DFT results

formula  system  method  remark  result
free pair of neutral oxygen and krypton atoms  lowest potential curve found, separated-atom asymptote set to zero  scalar-relativistic MP2  not checked against measurements  two-body interaction energy at 0.15 Å separation 9610.5 eV; two-body interaction energy at 0.2 Å separation 5567.5 eV; two-body interaction energy at 0.25 Å separation 3595.5 eV; two-body interaction energy at 0.3 Å separation 2384.1 eV; two-body interaction energy at 0.35 Å separation 1625.1 eV; two-body interaction energy at 0.4 Å separation 1141.9 eV
an isolated pair of neutral C and Nb atoms  lowest electronic state found, relative to the separate atoms  scalar-relativistic CCSD(T)  not checked against measurements  two-body interaction energy at 0.4 Å separation 993.6 eV; two-body interaction energy at 0.45 Å separation 718.8 eV; two-body interaction energy at 0.5 Å separation 533.5 eV; two-body interaction energy at 0.6 Å separation 309.0 eV; two-body interaction energy at 0.7 Å separation 181.8 eV; two-body interaction energy at 0.8 Å separation 105.9 eV